## amorphous 1:4:1 indium-gallium-zinc oxide, O atom (bonded to 3 Ga; 3.80 Å from the defect) at an O vacancy holding two H (charge +2; as one H on metal and a hydroxyl; the missing O was bonded to 2 Ga and 1 Zn; nearest metals Ga at 1.8 Å, Ga at 1.9 Å, Zn at 2.6 Å, Ga at 2.9 Å and Ga at 3.7 Å)
r²SCAN results
remark: such values missed their lab check; a learned potential made the glass
nuclear quadrupole coupling constant C_Q of ¹⁷O: 5.74 MHz
EFG asymmetry parameter η: 0.19

## wurtzite beryllium oxide (P63mc), substitutional Na on the Be site
DD-RSH-CAM results
remark: this charge state isn't settled
nearest-neighbour distance dNN of Na (neighbour: O), charge +3: 2.06 Å
distance of the Na atom from the lattice site, charge +3: 0.34 Å

## bare (10-10) face of beta-Si3N4, surface Si atom (bonded to 3 N, and to Cl of the adsorbate; 0.4 Å above the adsorbate-free surface's top heavy atom; Si-N 1.69 to 1.76 Å, Si-adsorbate Cl 2.04 Å; one of 2 alike) beside reacted ZrCl4 (split into Cl2Zr (on N and Si) and 2 × Cl (on Si)), adsorption density 0.76 nm⁻²
PBEsol ΔSCF on r2SCAN+rVV10 geometries results
remark: its lab check passed, but had no case like this; other products may be lower
Si 2p3/2 core-level binding energy (CLBE, from the surface's pre-adsorption vacuum level, aligned to one measured peak): 107.83 eV
Si 2p3/2 relative binding energy (substrate line set to zero): 0.56 eV

## porous organosilicate glass (SiCOH) with two methyl groups to three Si (modelled as Si27C18O45H54), reaction Si-O + CH3OH → Si-OCH3 + H-O of one molecule with one Si-O bond, at one 1.64 Å bond picked for a low transition state, with the attacked Si bonded to 3 O and 1 C, and the leaving O to 2 Si at an angle of 128° to the bond, in the product
r2SCAN+rVV10 results
remark: the glass is a bond-switching model
Bader effective charge of the Si being attacked: 3.14 e
net Bader charge on the departing O: -1.50 e
net atomic charge of the molecule's O from Bader analysis: -1.39 e
Bader charge on the transferred H atom: 0.67 e

## Rh (rhodium metal) (Fm-3m), He_i at the pure edge dislocation, b = (1/2)⟨110⟩,, b = 1/2⟨110⟩, ξ ∥ ⟨112⟩, (111) glide plane, defect repeated periodically every 9.3 Å along the line
GGA-PBEsol results
remark: the same calculation in r2SCAN missed its lab check in other metals
binding energy to the dislocation (positive = attractive): 1.73 eV

## Ce-doped tetragonal ZrO2 (P42/nmc) with 12.5% of the cation sites substituted, in-plane lattice fixed to the polar phase's (001) plane at -2% biaxial strain, most stable orientation of this phase, one Zr28Ce4O64 special quasirandom structure
r2SCAN+rVV10 results
remark: this method missed its lab check
relative energy with respect to the ferroelectric Pca2_1 film: -8.4 meV per formula unit

## amorphous Si2N2O with 1.7 NH2, 3.4 OH and 3.4 NH per nm², etch step (*N)(*O)2Si(NH2) + HF(g) + NH3(g) → (*N)(*O)SiF(NH2) + *OH + NH3(g) (HF breaking the Si-O back bond, with NH3 as the proton's relay), at the Si that starts bonded to O at 1.63, O at 1.64, N at 1.71 and N at 1.72 Å, whose 1.63 Å bond breaks, 1.18 nm² cell
r2SCAN+rVV10 results
remark: one patch of a glass that a learned potential made; one site of one small amorphous model; the saddle covers only a later part of the step; the surface is metastable, as it has a lower form
transition-state ZPVE relative to that of the separated reactants: 0.23 eV

## m-zirconium dioxide, substitutional Mo on the Zr site, charge -1, spin 3/2, about C1 symmetry, nucleus: Zr with 7 O at 2.06 to 2.27 Å, 3.18 Å from the atom with the most spin
HSE results
remark: hardly checked against measurements for such a metal; the isotropic part is numerically unsure by about 3 MHz; the isotropic part lacks core polarization
isotropic ⁹¹Zr HFCC: -4.21 MHz

## aqueous [Pd(C3H4N2)2(H2O)2]²⁺, square planar, singlet, ligand bound by 2 ring N, protonated at ring N ×2; ligand, in any protonation state: imidazole
B3LYP-D4/C-PCM with no outer waters results
largest harmonic wavenumber: 3787 1/cm

## amorphous In-Ga oxide (In:Ga = 2:1), O atom (bonded to 3 In; 3.03 Å from the defect) at an O vacancy (charge 0; the missing O was bonded to 2 In and 1 Ga; nearest metals In at 1.9 Å, In at 2.1 Å, Ga at 2.2 Å, In at 3.6 Å and In at 3.6 Å)
r²SCAN results
remark: not checked against measurements; a learned potential made the glass; it may ionize in a larger cell; with the core hole its sign may differ
initial-state oxygen 1s core-electron binding energy minus its mean value in the film without defects: -0.03 eV
initial-state oxygen 1s core-electron binding energy minus that of the same atom without the defect: 0.06 eV

## amorphous 3:2:1 indium-gallium-zinc oxide, O atom (bonded to 3 In and 1 Zn; 3.72 Å from the defect) at an O vacancy (charge 0; the missing O was bonded to 2 In and 1 Ga; nearest metals In at 1.5 Å, In at 1.8 Å, Ga at 2.2 Å, In at 3.6 Å and Ga at 3.7 Å)
HSE06 on r2SCAN geometries results
remark: such values missed their lab check; a learned potential made the glass; the structure isn't a minimum in HSE06
nuclear quadrupole coupling constant C_Q of ¹⁷O: 3.66 MHz

## the aqueous half-reaction [WOF3(OH)(H2O)]⁻ + e⁻ ⇌ [WF3(OH)3]²⁻
ωB97M-V/SMD//B3LYP-D4 with 12 explicit outer waters results
remark: the method's mean absolute error on like measurements is 0.19 V
standard potential E° vs. SHE: -1.18 V

## a 5-atom Rh cluster on bare monoclinic WO3(001), lowest heaped or upright form
r2SCAN+rVV10 results
remark: the program warned about an electronic state
minimum Rh-Rh interatomic distance in the cluster: 2.36 Å
shortest distance to a surface O atom: 2.03 Å
overall charge state of the cluster from Bader charge analysis: 1.46 e
ms of the cluster (Hirshfeld, net): 1.0 μB
E_adh (vs. isolated cluster at its as-adsorbed geometry, positive if bound): 6.44 eV

## beta-Ga2O3 (C2/m), Ge on Ga's site next to Zn on Ga's site, charge +1, spin 1/2, on the Ga site with 4 O at a mean 1.84 Å and the Ga site with 4 O at a mean 1.84 Å, about C1 symmetry, nucleus: Ge with 4 O at 1.74 to 1.78 Å, part of the defect, 4.73 Å from the atom with the most spin
PBEsol on HSE06 geometries results
remark: the isotropic part lacks core polarization
a_iso(⁷³Ge): 0.23 MHz
b(⁷³Ge) (hyperfine tensor with A∥ = a + 2b): -0.02 MHz

## O adatom on Mo(110) at an initial EtCp coverage of 2.3 nm⁻², slab area 1.75 × 10⁻¹⁴ cm² per cell
r2SCAN+rVV10//rev-vdW-DF2 results
remark: the same calculation in rev-vdW-DF2 missed its lab check on clean surfaces
formation energy (reference species: H2O(g), H2(g)): -2.01 eV

## amorphous indium gallium oxide with an atomic In:Ga ratio of 1:1, O atom (bonded to 2 In and 2 Ga; to 1 In and 2 Ga without the defect; 3.36 Å from the defect) at an O vacancy (charge +2; the missing O was bonded to 2 In and 1 Ga; nearest metals In at 2.1 Å, In at 2.7 Å, Ga at 3.0 Å, Ga at 3.0 Å and Ga at 3.2 Å)
LAK on r2SCAN geometries results
remark: such values missed their lab check; a learned potential made the glass; includes a lasting rearrangement of the glass; the sign means little, as η is near 1
nuclear quadrupole coupling constant C_Q of ¹⁷O: -2.50 MHz

## Cu (copper) (Fm-3m), cleavage along a (100) plane doped with Ag at Cu sites, Γ_Ag = 3.92 nm⁻² (1 per 4 primitive 2D cells), cell charge q = 0, cleaved between atomic planes spaced by 1.79 Å
r2SCAN+rVV10 on r2SCAN geometries results
remark: not checked against measurements
change in rigid work of separation per Ag atom relative to the pure crystal: -0.52 eV
ideal cleavage strength (rigid separation, estimated at the opening where the r2SCAN stress peaks): 23.2 GPa
relative change in peak traction compared with the pure crystal, estimated at the r2SCAN peak opening: -8.0 %

## monoclinic-phase HfO2(-111) without adsorbates, one impact of a neutral 25 eV Ar atom, impact at θi = 75°, aimed 1.67 Å off Hf lying 0.9 Å below the top and 1.94 Å off O lying 0.4 Å below the top, slab held at 0 K, depths counted downward from the highest host atom, negative above it
r2SCAN molecular dynamics results
remark: one trajectory, not a mean
depth of the incident particle at 36.6 fs: -2.14 Å
depth of the incident particle at 42.6 fs: -1.98 Å
depth of the incident particle at 78.1 fs: -1.12 Å
depth of the incident particle at 85.5 fs: -1.05 Å
depth of the incident particle at 103.1 fs: -1.35 Å
depth of the incident particle at 133.8 fs: -2.29 Å

## bare GaN(10-10), Cl atom (bonded to Ta, and to Ga of the surface; one of 4 alike) of intact adsorbed TaCl5, coverage 1.01 per nm²
r2SCAN on r2SCAN+rVV10 geometries results
remark: partly dissociated, with a bond stretched by over 18%
Bader atomic charge q(Cl) in the electronic ground state: -0.58 e
Bader atomic charge q(Cl) in the core-hole final state, hole charge counted: 0.04 e
number of electrons gained by the adsorbate on core-hole formation from Bader analysis, which overestimates the charge transfer: 0.28
max–min spread in initial-state Cl 2p3/2 chemical shifts among like atoms: 0.07 eV

## pristine p(2×2)-reconstructed Ge(100) with buckled dimers, C atom (in C6H18N3Zr; bonded to 3 H and N; C-N 1.45 Å; one of 5 alike) of the adsorbed product of the step Zr(NMe2)4 → Zr(NMe2)3* + NMe2*, adsorption density 0.78 nm⁻²
r2SCAN on r2SCAN+rVV10 geometries results
remark: the product may have lower forms
Bader atomic charge q(C) in the electronic ground state: 0.43 e
Bader atomic charge q(C) in the core-hole final state, hole charge counted: -0.72 e
number of electrons gained by the adsorbate on core-hole formation from Bader analysis, which overestimates the charge transfer: 0.29
max–min spread in initial-state C 1s chemical shifts among like atoms: 0.22 eV

## a bilayer of MoSiGeN4 (N-Si-N-Mo-N-Ge-N from the bottom) on MoSi2N4 in AbBcBbA CaAbAaC stacking, sites lettered from the bottom, anions in capitals, strained to a common lattice
rev-vdW-DF2 with spin-orbit coupling results
remark: not checked against measurements
absolute Γ-point VBM position (referenced to the vacuum above): -6.056 eV
layer-resolved VBM weight (layer 1, numbered bottom to top): 6 %
layer-resolved VBM weight (layer 2, numbered bottom to top): 94 %
EC(K) − E_vac,top: -4.663 eV
layer 1 contribution to the CBM (layers counted from the bottom): 100 %
layer 2 contribution to the CBM (layers counted from the bottom): 0.00 %

## W6 cluster adsorbed on clean RuAl(110), unreacted with the surface
r2SCAN+rVV10 results
remark: this method missed its lab check; the program warned about an electronic state; the slab's magnetism may be an artefact
energy change on going from the flat-lying to the heaped or upright form: 0.16 eV

## bare bixbyite Y2O3(111), etch step *OH + *OH → *O + H2O(g) (H2O forming from OH and a neighbouring OH; once the site has reacted with 2 HBr), 1.94 nm² cell
r2SCAN+rVV10 results
remark: the initial surface may have a lower form; the saddle may be that of another motion
zero-point vibrational energy correction to the barrier: 0.01 eV

## gadolinium-doped Hf0.75Zr0.25O2 in the polar Pca2_1 phase, Gd on 12.5% of cation sites with compensating V_O on 3.12% of O sites, cell and ions relaxed to zero stress, single Hf21Zr7Gd4O62 SQS cell, single-domain state, 1 along the long axis, 3 along P measured from the fluorite phase
LDA results
remark: not checked against measurements
33 component of the piezoelectric strain tensor d: -2.0 pm/V
31 component of the piezoelectric strain tensor d: 2.4 pm/V
32 component of the piezoelectric strain tensor d: -2.9 pm/V
15 component of the piezoelectric strain tensor d: 4.0 pm/V
24 component of the piezoelectric strain tensor d: 11.2 pm/V
effective piezoelectric coefficient d33,f of a clamped film along c: -2.26 pm/V

## amorphous Ga-Zn oxide (Ga:Zn = 1:5), O atom (bonded to 1 Ga and 3 Zn; 3.14 Å from the defect) at an O vacancy holding one H (charge -1; as H on metal; the missing O was bonded to 4 Zn; nearest metals Zn at 1.9 Å, Zn at 2.0 Å, Zn at 2.1 Å, Zn at 2.2 Å and Zn at 3.4 Å)
r²SCAN results
remark: not checked against measurements; a learned potential made the glass; it may ionize in a larger cell; metals trap two of the electrons, and in HSE06 such forms are almost never as stable as charge +1; without the cell's charged background, about 0.2 eV higher per unit of positive charge; with the core hole its sign may differ
initial-state oxygen 1s core-electron binding energy minus its mean value in the film without defects: 0.13 eV
initial-state oxygen 1s core-electron binding energy minus that of the same atom without the defect: 0.06 eV

## hydroxylated anatase TiO2(001), with 4.7 terminal OH per nm², reaction O-H* + Ti(C5Me5)(OMe)3 → O-Ti(OMe)3* + C5Me5H (first ligand exchange), 1.28 nm² cell
HSE06-D3(BJ)//r2SCAN+rVV10 results
remark: not checked against measurements
energy of adsorption before reaction, with negative values for bound states: -1.50 eV
ΔE_rxn from the separated reactants to the separated products: -0.81 eV
overall reaction energy at the best site found, separated reactants to separated products: -1.39 eV
E_rxn with the gaseous product still adsorbed, relative to the separated reactants: -0.58 eV
energy of desorption of the gaseous product: -0.23 eV

## gas-phase abstraction Rh(MeCp)(chd) + F → Rh(cyclo[C(CH2)CHCHCHCH])(chd) + HF, chd: 1,3-cyclohexadiene
transition-state theory with Eckart tunneling on ωB97M-V//ωB97X-D3(BJ) results
remark: not checked against measurements; in ωB97M-V at 300 °C it's limited by collisions, so only an upper bound; overstated, as the saddle lies below the reactants
log10 P_rxn (per collision, T = 100 °C, high-pressure limit): 0.0
log10 P_rxn (per collision, T = 200 °C, high-pressure limit): 0.0
log10 P_rxn (per collision, T = 300 °C, high-pressure limit): 0.0
log10 P_rxn (per collision, T = 400 °C, high-pressure limit): 0.0

## Co (P63/mmc), step along [-12-10] on the (10-10) surface, unreconstructed, terrace ending in a close pair of planes, one layer high, from the vicinal (30-31) surface with terraces 11.9 Å wide, second lowest-energy edge termination in PBEsol, whose least coordinated atom is Co with 6 neighbours, mean over the Co atoms with 10 neighbours within 2.92 Å
GGA-PBEsol results
outward displacement from the bulk position normal to the vicinal surface: 0.02 Å
mean bond strain with respect to the bulk crystal: -0.5 %
occupied d-band center relative to the Fermi level: -2.15 eV
magnetic moment on the atom: 1.66 μB

## GaAs (gallium arsenide), substitutional Ir on the Ga site, charge +1, spin 1/2, about C3v symmetry, nucleus: As with 4 Ga at 2.45 to 2.46 Å, 6.22 Å from the atom with the most spin, mean of 3 alike
DD-PBE0 on HSE06 geometries results
remark: sensitive to the k-mesh
Voronoi spin population of the atom: 0.018 electrons

## Al(CH3)2Cl* → Al(CH3)2* + Cl* step on Al/Ni-terminated NiAl(110) carrying 3.0 preadsorbed N,N'-dimethylacetamidinate (Me-amd) ligands per nm², 1.64 nm² cell, Me-amd: N,N'-dimethylacetamidinate
rev-vdW-DF2 results
breaking Al-Cl bond distance at the TS: 2.54 Å
magnitude of the imaginary frequency at the transition state in the rigid-slab approximation: 37 1/cm
net QTAIM charge on the adsorbate in the transition state: -0.33 e
ZPE correction to the forward barrier: 0.02 eV

## HfSi2 (Cmcm), free-standing 0.83 nm thick (110) film, 14 atomic layers, both faces Si-terminated and cut 0.38 Å above the next Si layer
r²SCAN results
remark: this method missed its lab check on elements' work functions
work function Φ: 5.10 eV

## Al3Ru2 (I4/mmm), Ar diffusing interstitially
RPBE on rescaled r2SCAN geometries results
remark: not checked against measurements; the small cell strains the interstitial, raising its energy; the small cell strains the saddle, raising its energy; a lower path may have been missed
3D migration energy barrier Em without zero-point correction: 1.70 eV
energy barrier to diffusion in 3D with zero-point vibrational energy from r2SCAN: 1.69 eV